Simulation summary

Within rev-vdW-DF2, the reaction 2 Ir(CH2CHCH2)(CO)3(g) + 9 AlH(CH3)2(g) → Ir2Al9(s) + 12 C2H2(g) + 6 CO(g) + 49/2 H2(g) (remark: this method missed its lab check, putting depositions too far uphill) is found to have a reaction energy (electronic) of 29.31 eV, a reaction free energy at 200 °C with each gas at 1 bar of 8.05 eV, a reaction free energy at 300 °C with each gas at 1 bar of 4.48 eV and a reaction free energy at 400 °C with each gas at 1 bar of 0.88 eV.
Within r2SCAN+rVV10//rev-vdW-DF2, the reaction Ir(MeCp)(cod)(g) + 28 HCOOH(g) → Ir(s) + 42 CO(g) + 47/2 H2(g) + 14 H2O(g) (cod: 1,5-cyclooctadiene) (remark: this method missed its lab check, putting depositions too far uphill) is found to have a reaction energy (electronic) of 49.28 eV, a reaction free energy at 200 °C with each gas at 1 bar of 7.69 eV, a reaction free energy at 300 °C with each gas at 1 bar of 0.52 eV and a reaction free energy at 400 °C with each gas at 1 bar of -6.68 eV.
Within RPBE//rev-vdW-DF2, the reaction 5 Al(C2H5)3(g) + TiCl4(g) → TiAl(s) + 4 Al(C2H5)2Cl(g) + 7/2 C2H4(g) + 7/2 C2H6(g) (remark: this method missed its lab check, putting depositions too far uphill) is found to have a reaction energy (electronic) of -1.00 eV, a reaction free energy at 200 °C with each gas at 1 bar of -4.22 eV, a reaction free energy at 300 °C with each gas at 1 bar of -4.87 eV and a reaction free energy at 400 °C with each gas at 1 bar of -5.49 eV.
the reaction RhCp(CO)2(g) + SiHCl3(g) + 3/2 H2(g) → RhSi(s) + CpH(g) + 2 CO(g) + 3 HCl(g) was studied in RPBE//rev-vdW-DF2 (remark: this method missed its lab check, putting depositions too far uphill), where its reaction energy (electronic) equals 1.90 eV, its reaction free energy at 200 °C with each gas at 1 bar equals 0.15 eV, its reaction free energy at 300 °C with each gas at 1 bar equals -0.20 eV and its reaction free energy at 400 °C with each gas at 1 bar equals -0.55 eV.
Within optB88-vdW//rev-vdW-DF2, the reaction Ru(EtCp)2(g) + 2 CH3OH(g) + 15 O2(g) → Ru(s) + 16 CO2(g) + 13 H2(g) (remark: this method missed its lab check, putting depositions too far uphill) is found to have a reaction energy (electronic) of -58.01 eV, a reaction free energy at 200 °C with each gas at 1 bar of -65.80 eV, a reaction free energy at 300 °C with each gas at 1 bar of -67.01 eV and a reaction free energy at 400 °C with each gas at 1 bar of -68.27 eV.
the reaction 1/2 [CoCl2]2(g) + 2 AlI3(g) → Co(s) + 2 AlClI2(g) + I2(g) was studied in RPBE//rev-vdW-DF2 (remark: this method missed its lab check, putting depositions too far uphill), where its reaction energy (electronic) equals -0.45 eV, its reaction free energy at 200 °C with each gas at 1 bar equals -0.66 eV, its reaction free energy at 300 °C with each gas at 1 bar equals -0.70 eV and its reaction free energy at 400 °C with each gas at 1 bar equals -0.74 eV.
the reaction Rh(acac)(CO)2(g) + 1/2 [Al(N(CH3)2)3]2(g) → RhAl(s) + CH3CCC(CH3)O(g) + 1/2 HN(CH3)2(g) + 5/2 CH3NCH2(g) + 2 CO(g) + 1/2 H2(g) + H2O(g) (acac: acetylacetonate) was studied in r2SCAN+rVV10//rev-vdW-DF2 (remark: this method missed its lab check, putting depositions too far uphill), where its reaction energy (electronic) equals 6.27 eV, its reaction free energy at 200 °C with each gas at 1 bar equals 1.03 eV, its reaction free energy at 300 °C with each gas at 1 bar equals 0.06 eV and its reaction free energy at 400 °C with each gas at 1 bar equals -0.91 eV.
Within rev-vdW-DF2, the reaction Co(EtCp)2(g) + 2 SiH4(g) → CoSi2(s) + 2 cyclo[C(CHCH3)CHCHCHCH](g) + 5 H2(g) (remark: this method missed its lab check, putting depositions too far uphill) is found to have a reaction energy (electronic) of 0.23 eV, a reaction free energy at 200 °C with each gas at 1 bar of -2.56 eV, a reaction free energy at 300 °C with each gas at 1 bar of -3.05 eV and a reaction free energy at 400 °C with each gas at 1 bar of -3.56 eV.
the reaction 2 Ni(Me-amd)2(g) + SiH2Cl2(g) → Ni2Si(s) + 3 HMe-amd(g) + CH3NCCH2(g) + HCN(g) + 2 HCl(g) (HMe-amd: N,N'-dimethylacetamidine, Me-amd: N,N'-dimethylacetamidinate) was studied in rev-vdW-DF2 (remark: this method missed its lab check, putting depositions too far uphill), where its reaction energy (electronic) equals 0.84 eV, its reaction free energy at 200 °C with each gas at 1 bar equals -2.20 eV, its reaction free energy at 300 °C with each gas at 1 bar equals -2.79 eV and its reaction free energy at 400 °C with each gas at 1 bar equals -3.38 eV.
Within optB88-vdW//rev-vdW-DF2, the reaction 3 [AlH(CH3)2]2(g) + 1/2 [ScI3]2(g) → Al3Sc(s) + 3 AlI(g) + 3 H2(g) + 12 CH3(g) (remark: this method missed its lab check, putting depositions too far uphill) is found to have a reaction energy (electronic) of 28.17 eV, a reaction free energy at 200 °C with each gas at 1 bar of 17.37 eV, a reaction free energy at 300 °C with each gas at 1 bar of 15.41 eV and a reaction free energy at 400 °C with each gas at 1 bar of 13.47 eV.
Within rev-vdW-DF2, the reaction MoO2(acac)2(g) + 2 SiH4(g) → Mo(s) + 2 Hacac(g) + 2 SiO(g) + 3 H2(g) (Hacac: acetylacetone (enol), acac: acetylacetonate) (remark: this method missed its lab check, putting depositions too far uphill) is found to have a reaction energy (electronic) of 2.94 eV, a reaction free energy at 200 °C with each gas at 1 bar of 0.15 eV, a reaction free energy at 300 °C with each gas at 1 bar of -0.41 eV and a reaction free energy at 400 °C with each gas at 1 bar of -0.97 eV.
Within RPBE//rev-vdW-DF2, the reaction CH3CH2I(g) → C(s) + CH4(g) + HI(g) (remark: not checked against measurements) is found to have a reaction energy (electronic) of -0.18 eV, a reaction free energy at 200 °C with each gas at 1 bar of -0.86 eV, a reaction free energy at 300 °C with each gas at 1 bar of -0.97 eV and a reaction free energy at 400 °C with each gas at 1 bar of -1.08 eV.
Ru₂Si₃ deposition via 2 Ru(CO)₅(g) + 3 SiH₃N(CH₃)₂(g) → Ru₂Si₃(s) + 3 CH₃NCH₂(g) + 10 CO(g) + 6 H₂(g) was studied in optB88-vdW//rev-vdW-DF2 (remark: this method missed its lab check, putting depositions too far uphill), where its reaction energy (electronic) equals 7.95 eV, its reaction free energy at 200 °C with each gas at 1 bar equals -1.96 eV, its reaction free energy at 300 °C with each gas at 1 bar equals -3.77 eV and its reaction free energy at 400 °C with each gas at 1 bar equals -5.58 eV.
the reaction Ru(acac)2(CO)2(g) + 6 Al(CH3CH(CH2)CH3)3(g) → RuAl6(s) + 2 CH3CCC(CH3)O(g) + 7 CH3CH(CH3)CH3(g) + 11 CH3C(CH2)CH3(g) + 2 CO(g) + H2(g) + 2 H2O(g) (acac: acetylacetonate) was studied in optB88-vdW//rev-vdW-DF2 (remark: this method missed its lab check, putting depositions too far uphill), where its reaction energy (electronic) equals 7.61 eV, its reaction free energy at 200 °C with each gas at 1 bar equals -7.00 eV, its reaction free energy at 300 °C with each gas at 1 bar equals -9.80 eV and its reaction free energy at 400 °C with each gas at 1 bar equals -12.57 eV.
the reaction 2 Rh(CH2CHCH2)(CO)2(g) + 5 Al(CH3)3(g) → Rh2Al5(s) + 21/2 C2H2(g) + 4 CO(g) + 17 H2(g) was studied in optB88-vdW//rev-vdW-DF2 (remark: this method missed its lab check, putting depositions too far uphill), where its reaction energy (electronic) equals 27.80 eV, its reaction free energy at 200 °C with each gas at 1 bar equals 10.30 eV, its reaction free energy at 300 °C with each gas at 1 bar equals 7.41 eV and its reaction free energy at 400 °C with each gas at 1 bar equals 4.49 eV.
Within rev-vdW-DF2, the reaction CoH(PF3)4(g) + AlI3(g) → CoAl(s) + 4 PF3(g) + 1/2 H2(g) + 3/2 I2(g) (remark: this method missed its lab check, putting depositions too far uphill) is found to have a reaction energy (electronic) of 3.62 eV, a reaction free energy at 200 °C with each gas at 1 bar of 0.53 eV, a reaction free energy at 300 °C with each gas at 1 bar of -0.05 eV and a reaction free energy at 400 °C with each gas at 1 bar of -0.62 eV.